Simulation summary

MgCs<sub>3</sub>H<sub>5</sub> [I4/mcm] | r²SCAN | highest phonon frequency: 1340 cm-1 | mean phonon frequency: 425 cm-1 | Debye temperature of the mean phonon frequency: 815 K | widest phonon gap: 464 cm-1 | zero point energy: 79.0 meV/atom | isochoric specific heat at 298 K: 0.369 J/(g K)
CoK<sub>2</sub>F<sub>4</sub> [C2/m] | r2SCAN+U (remark: may be too low, without LO-TO splitting) | highest phonon frequency: 530 cm-1
CdCu<sub>2</sub>SiSe<sub>4</sub> [I-42m] | r²SCAN | highest phonon frequency: 421 cm-1 | highest longitudinal phonon frequency at gamma: 421 cm-1 | mean phonon frequency: 164 cm-1 | Debye temperature of the mean phonon frequency: 314 K | widest phonon gap: 157 cm-1 | zero point energy: 30.4 meV/atom
Cd4Be3Si3O12Te [P-43n] | r²SCAN | highest phonon frequency: 1024 cm-1 | mean phonon frequency: 454 cm-1 | Debye temperature of the mean phonon frequency: 870 K | widest phonon gap: 103 cm-1 | zero point energy: 84.4 meV/atom | isochoric specific heat at 298 K: 0.437 J/(g K)
Sn<sub>2</sub>As<sub>2</sub>Te<sub>5</sub> [P-3m1] | r2SCAN+rVV10 (remark: has imaginary modes; may be too low, without LO-TO splitting) | highest phonon frequency: 179 cm-1
Zn3ScGaO6 [R3m] | r²SCAN | highest phonon frequency: 695 cm-1 | highest longitudinal phonon frequency at gamma: 676 cm-1 | mean phonon frequency: 346 cm-1 | Debye temperature of the mean phonon frequency: 663 K | widest phonon gap: 0 cm-1 | zero point energy: 64.3 meV/atom
CoBiTeO<sub>6</sub> [P-31c] | r2SCAN+U | highest phonon frequency: 724 cm-1 | mean phonon frequency: 386 cm-1 | Debye temperature of the mean phonon frequency: 740 K | widest phonon gap: 96 cm-1 | zero point energy: 71.8 meV/atom | isochoric specific heat at 298 K: 0.335 J/(g K)
Ni2PdF8 [C2/m] | r2SCAN+U | highest phonon frequency: 649 cm-1 | highest longitudinal phonon frequency at gamma: 649 cm-1 | mean phonon frequency: 303 cm-1 | Debye temperature of the mean phonon frequency: 581 K | widest phonon gap: 70 cm-1 | zero point energy: 56.3 meV/atom
C3H11AlOSi [C2/c] | r2SCAN+rVV10 | highest phonon frequency: 3120 cm-1
CsUCl4 [C2/c] | r2SCAN+U | highest phonon frequency: 255 cm-1 | mean phonon frequency: 125 cm-1 | Debye temperature of the mean phonon frequency: 240 K | widest phonon gap: 13 cm-1 | zero point energy: 23.2 meV/atom | isochoric specific heat at 298 K: 0.281 J/(g K)
V<sub>2</sub>MnSe<sub>4</sub>S<sub>2</sub> [R3m] | r2SCAN+rVV10 | highest phonon frequency: 357 cm-1 | mean phonon frequency: 198 cm-1 | Debye temperature of the mean phonon frequency: 379 K | widest phonon gap: 0 cm-1 | zero point energy: 36.8 meV/atom | isochoric specific heat at 298 K: 0.384 J/(g K)
Ga<sub>2</sub>Mg<sub>2</sub>Te<sub>2</sub>S<sub>3</sub> [P-3m1] | r2SCAN+rVV10 | highest phonon frequency: 445 cm-1 | mean phonon frequency: 184 cm-1 | Debye temperature of the mean phonon frequency: 353 K | widest phonon gap: 71 cm-1 | zero point energy: 34.3 meV/atom | isochoric specific heat at 298 K: 0.385 J/(g K)
NiBaF<sub>5</sub> [P2<sub>1</sub>2<sub>1</sub>2<sub>1</sub>] | r2SCAN+U | highest phonon frequency: 650 cm-1 | highest longitudinal phonon frequency at gamma: 650 cm-1 | mean phonon frequency: 272 cm-1 | Debye temperature of the mean phonon frequency: 521 K | widest phonon gap: 76 cm-1 | zero point energy: 50.5 meV/atom
Ag2SiSe3 [P21/c] | r²SCAN | highest phonon frequency: 461 cm-1 | mean phonon frequency: 153 cm-1 | Debye temperature of the mean phonon frequency: 293 K | widest phonon gap: 90 cm-1 | zero point energy: 28.4 meV/atom | isochoric specific heat at 298 K: 0.291 J/(g K)
2H graphite (C) | r2SCAN+rVV10 | highest phonon frequency: 1627 cm-1 | mean phonon frequency: 939 cm-1 | Debye temperature of the mean phonon frequency: 1800 K | widest phonon gap: 0 cm-1 | zero point energy: 174.5 meV/atom | isochoric specific heat at 298 K: 0.698 J/(g K) [experimental value: Debye temperature = 1973 K (graphite)]
MnKP [P4/nmm] | r²SCAN | highest phonon frequency: 321 cm-1 | highest longitudinal phonon frequency at gamma: 321 cm-1 | mean phonon frequency: 177 cm-1 | Debye temperature of the mean phonon frequency: 340 K | widest phonon gap: 54 cm-1 | zero point energy: 33.0 meV/atom